r2SCAN run on post-perovskite MgGeO3 (Cmcm) finished: max. Γ phonon freq. (computed cell) = 755.5 cm⁻¹